Simulation summary

formula & symmetry & method & remark & result \\
\hline
BaIr$_{4}$S$_{8}$ & C2/m, monoclinic & r2SCAN & has imaginary modes & most imaginary phonon frequency -27 cm-1; highest phonon frequency 473 cm-1 \\
K$_{2}$BaMo$_{2}$O$_{8}$ & R-3m, rhombohedral & r2SCAN & has imaginary modes & most imaginary phonon frequency -39 cm-1; highest phonon frequency 926 cm-1; highest longitudinal phonon frequency at gamma 925 cm-1 \\
Ba8SrB6N12 & Pm-3m & r2SCAN & has imaginary modes & most imaginary phonon frequency -14 cm-1; highest phonon frequency 1746 cm-1; highest longitudinal phonon frequency at gamma 1726 cm-1 \\
BaFeO$_{3}$ & Cmcm, orthorhombic & r2SCAN+U & has imaginary modes & most imaginary phonon frequency -483 cm-1; highest phonon frequency 684 cm-1; highest longitudinal phonon frequency at gamma 678 cm-1 \\
Ba2PdS3 & Immm & r2SCAN+rVV10 & has imaginary modes & most imaginary phonon frequency -87 cm-1; highest phonon frequency 364 cm-1 \\
Sr$_{2}$MnNbO$_{6}$ & I4/mmm, tetragonal & r2SCAN+U & has imaginary modes & most imaginary phonon frequency -126 cm-1; highest phonon frequency 851 cm-1 \\
VTe2 & C2/m & r2SCAN+rVV10 & has imaginary modes & most imaginary phonon frequency -97 cm-1; highest phonon frequency 278 cm-1 \\
SrY$_{2}$PtO$_{5}$ & P4/mbm, tetragonal & r2SCAN & has imaginary modes & most imaginary phonon frequency -114 cm-1; highest phonon frequency 771 cm-1 \\
Bi$_{3}$GeS$_{6}$ & Cmc2$_{1}$, orthorhombic & r2SCAN+rVV10 & has imaginary modes & most imaginary phonon frequency -23 cm-1; highest phonon frequency 368 cm-1 \\
Cs2Th(AsO4)2 & I41/amd & r2SCAN & has imaginary modes & most imaginary phonon frequency -19 cm-1; highest phonon frequency 916 cm-1 \\
cesium lead carbonate fluoride (CsPb(CO$_{3}$)F) & P-6m2, hexagonal & r2SCAN & has imaginary modes & most imaginary phonon frequency -98 cm-1; highest phonon frequency 1480 cm-1; highest longitudinal phonon frequency at gamma 1480 cm-1 \\
LaAgZnF$_{6}$ & P4$_{2}$nm, tetragonal & r2SCAN & has imaginary modes & most imaginary phonon frequency -39 cm-1; highest phonon frequency 498 cm-1 \\
Nd$_{3}$Ni$_{6}$Ga$_{2}$ & Im-3m, cubic & r2SCAN & has imaginary modes & most imaginary phonon frequency -24 cm-1; highest phonon frequency 240 cm-1 \\
CuZn2SbSe4 & I-42m & r2SCAN+rVV10 & has imaginary modes & most imaginary phonon frequency -33 cm-1; highest phonon frequency 221 cm-1; highest longitudinal phonon frequency at gamma 221 cm-1 \\
KScCl4 & Pbcn & r2SCAN+rVV10 & has imaginary modes & most imaginary phonon frequency -16 cm-1; highest phonon frequency 387 cm-1; highest longitudinal phonon frequency at gamma 387 cm-1 \\
Ba$_{2}$AgWO$_{6}$ & C2/m, monoclinic & r2SCAN & has imaginary modes & most imaginary phonon frequency -22 cm-1; highest phonon frequency 815 cm-1 \\
vanadium pentafluoride (VF$_{5}$) & Pnma, orthorhombic & r2SCAN+rVV10 & has imaginary modes & most imaginary phonon frequency -42 cm-1; highest phonon frequency 848 cm-1; highest longitudinal phonon frequency at gamma 848 cm-1 \\
Fe$_{5}$O$_{7}$ & Cm, monoclinic & r2SCAN+U & has imaginary modes & most imaginary phonon frequency -36 cm-1; highest phonon frequency 683 cm-1; highest longitudinal phonon frequency at gamma 675 cm-1 \\
Li3OsH7 & Cm & r2SCAN & has imaginary modes & most imaginary phonon frequency -160 cm-1; highest phonon frequency 2183 cm-1; highest longitudinal phonon frequency at gamma 2183 cm-1 \\
In$_{2}$GeS$_{4}$ & C2/m, monoclinic & r2SCAN & has imaginary modes & most imaginary phonon frequency -82 cm-1; highest phonon frequency 318 cm-1; highest longitudinal phonon frequency at gamma 309 cm-1 \\
CuCoF4 & Cmmm & r2SCAN+U & has imaginary modes & most imaginary phonon frequency -163 cm-1; highest phonon frequency 571 cm-1; highest longitudinal phonon frequency at gamma 568 cm-1 \\
Ag$_{3}$HfF$_{8}$ & Pm-3m, cubic & r2SCAN & has imaginary modes & most imaginary phonon frequency -207 cm-1 \\
BaYFe$_{2}$O$_{5}$ & P4/mmm, tetragonal & r2SCAN+U & has imaginary modes & most imaginary phonon frequency -426 cm-1; highest phonon frequency 697 cm-1; highest longitudinal phonon frequency at gamma 647 cm-1 \\
BaHfSe2S & P4/mmm & r2SCAN+rVV10 & has imaginary modes & most imaginary phonon frequency -82 cm-1; highest phonon frequency 441 cm-1; highest longitudinal phonon frequency at gamma 425 cm-1 \\
SrAg2BiF8 & P-1 & r2SCAN & has imaginary modes & most imaginary phonon frequency -56 cm-1 \\
cobalt hydroxide (Co(OH)$_{2}$) & C2/m, monoclinic & r2SCAN+U+rVV10 & has imaginary modes & most imaginary phonon frequency -72 cm-1; highest phonon frequency 3796 cm-1; highest longitudinal phonon frequency at gamma 3796 cm-1 \\
Ruddlesden-Popper Sr$_{2}$FeO$_{4}$ & - & r2SCAN+U & has imaginary modes & most imaginary phonon frequency -368 cm-1 \\
LiVSi2O6 & C2/c & r2SCAN+U & has imaginary modes & most imaginary phonon frequency -41 cm-1; highest phonon frequency 1170 cm-1; highest longitudinal phonon frequency at gamma 1170 cm-1 \\
Ba$_{2}$InPaO$_{6}$ & Fm-3m, cubic & r2SCAN & has imaginary modes & most imaginary phonon frequency -116 cm-1; highest phonon frequency 768 cm-1 \\
GdMoO$_{5}$ & P2$_{1}$/c, monoclinic & r2SCAN & has imaginary modes & most imaginary phonon frequency -40 cm-1; highest phonon frequency 989 cm-1 \\
Cu$_{10}$Mn$_{2}$Sb$_{4}$S$_{13}$ & I-42m, tetragonal & r2SCAN & has imaginary modes & most imaginary phonon frequency -42 cm-1; highest phonon frequency 379 cm-1 \\
MnTi$_{2}$NbO$_{8}$ & Cmmm, orthorhombic & r2SCAN+U & has imaginary modes & most imaginary phonon frequency -93 cm-1; highest phonon frequency 808 cm-1 \\